Simulation summary

We ran r2SCAN+rVV10//rev-vdW-DF2 on c-CH(O)CHCHCHCH/Rh(100) (remark: the same calculation in rev-vdW-DF2 missed its lab check) and found that its formation energy relative to H<sub>2</sub>O(g), CH<sub>4</sub>(g) and H<sub>2</sub>(g) is 4.57 eV.

When CH<sub>2</sub>CH<sub>2</sub>OH adsorbed on the Ir(111) surface with 1.9 preadsorbed Cp ligands per nm² (supercell area of 1.61 nm²) is calculated with optB88-vdW//rev-vdW-DF2 (remark: the same calculation in rev-vdW-DF2 missed its lab check on clean surfaces; the layer has a lower arrangement that the search missed), the formation energy relative to CH<sub>4</sub>(g), H<sub>2</sub>O(g) and H<sub>2</sub>(g) is 1.31 eV.

We ran r2SCAN+rVV10//rev-vdW-DF2 on CH3CHI adsorbed on Ru(0001) precovered with 2.0 CH2CHCHCH2 per nm² (1.02 nm² cell) (remark: the same calculation in rev-vdW-DF2 missed its lab check on clean surfaces; an adsorbed state may be short-lived) and found that its formation energy relative to CH<sub>4</sub>(g), HI(g) and H<sub>2</sub>(g) is 2.17 eV and its change in adsorption energy relative to the clean surface (positive = weaker binding) is 0.24 eV.